[hybrid DFT (HSE06)] α-quartz SiO2 in P3221, interstitial H next to interstitial O, in its lowest form at each charge (remark: the supercell may bias an open shell's anisotropy; not checked against measurements): ΔEf (q = 0) at a hydrostatic volume change ΔV/V0 = -1.5% = 65 meV, ΔEf (q = 0) at a hydrostatic volume change ΔV/V0 = +1.5% = -63 meV, strain-induced shift in formation energy under -2% in-plane biaxial strain on (001), charge state q = 0 = 205 meV, strain-induced shift in formation energy under +2% in-plane biaxial strain on (001), charge state q = 0 = -190 meV, change in defect formation energy at -1% strain under uniaxial stress along [100] for charge state 0, most favorable orientation = 40 meV, change in defect formation energy at +1% strain under uniaxial stress along [100] for charge state 0, most favorable orientation = -52 meV
[LAK on r²SCAN geometries] non-crystalline InGaZnO4 formed by cooling at 270 kelvin per picosecond, Zn atom (neighbours O at 1.91, 1.95 and 2.00 Å; H at 1.69 Å; nearest metal Zn at 3.02 Å; 1.69 Å from the defect) at an O vacancy holding one H (charge -1; as H on metal; the missing O was bonded to 2 In and 2 Zn; nearest metals Zn at 1.7 Å, Zn at 1.9 Å, In at 2.7 Å, In at 2.7 Å and Ga at 3.2 Å) (remark: such values missed their lab check; a learned potential made the glass; metals trap two of the electrons, and in HSE06 such forms are almost never as stable as charge +1; includes a lasting rearrangement of the glass): zinc-67 quadrupolar coupling C_Q = -16.8 MHz, asymmetry ηQ of the quadrupole coupling tensor = 0.30
[r²SCAN+rVV10] one Fe adatom on free-standing monolayer 1H-MoS2 with a 21.8° pentagon/heptagon tilt grain boundary (S-S bonded), adsorption site, 120-atom periodic sheet (remark: the cell has a second, opposite boundary): HOMO energy relative to the vacuum level on the atom's side = -5.50 eV, lowest unoccupied eigenvalue aligned to the electrostatic vacuum potential on the atom's side = -5.43 eV
[harmonic transition-state theory on rev-vdW-DF2] Si3H8(ads) → SiH3SiH2SiH2(ads) + H(ads) on Si-terminated CoSi2(111) (remark: this method missed its lab check on barriers; a pose with a barely broken bond is lower; the saddle is mainly another motion than the bond's breaking): lg(k_rev/s⁻¹) at 300 °C, site-normalised, unit coverages = 1.7